Simulation summary

Q: What does r2SCAN give for brittle cleavage along a (100) sheet of Si solutes occupying Ge lattice sites in cubic Ge (space group Fd-3m) (1.55 Si atoms/nm² (1 per 4 primitive surface cells), charge-neutral supercell, cleaved between atomic layers 1.42 Å apart, Si on the relaxed cleavage surface) (remark: the clean faces are a reconstruction, which may need heat to form)?
A: The work function (of the face with Si) is 4.80 eV.

Q: What does HISS give for a Cd–vacancy defect pair (CdGa–VGa) in wurtzite GaN (space group P6₃mc) (total magnetic moment 2 μB for q = +2 and 1 μB for q = +1) (remark: the same atoms are lower as another defect)?
A: The mass-weighted structural difference ΔQ = (Σ mi ΔR_i²)^½ between charge states +2 and +1 is 2.02 amu^½ Å and the maximum atomic displacement between charge states +2 and +1 is 0.18 Å.